YNi2GeAs (I4mm) by WC -> density of states within about 0.2 eV of the Fermi level 0.460 states/eV per atom